{"compound": "RuAl deposition on Al-terminated RuAl(100) by thermal ALD with alternating exposures to first RuH2(PF3)4 and then AlH3(N(CH3)3)", "system": "doses: 10 Pa for 2 s then 100 Pa for 10 s, with 5 s purges", "method": "a mean-field microkinetic model on rev-vdW-DF2 (worse than guessing on published processes)", "remark": "this model missed its lab check; growth from the precursor alone may be false; some by-products' volatility is assumed; the cycles deposit an excess of the co-reactant's metal, off the film's composition, with solid AlP favoured; the co-reactant alone keeps depositing its own metal; the outcome rests on a by-product's vapour pressure, which is very unsure", "net growth per cycle (GPC) of Ru at 300 °C [atoms/nm²]": 0.53}
{"compound": "SiO2(101) (α-cristobalite, 4.9 single silanols/nm²)", "system": "band of the Si-O stretch of OH bonded to Si (mixed with the bend of OH bonded to Si; motion of the slab's own bonds; 8 modes per cell) at the reacting site before the step O-H* + MoCl5 → O-MoCl4* + HCl, 1.6 nm² surface cell", "method": "rev-vdW-DF2", "d_avg of the bonds involved in the stretching mode [Å]": 1.644}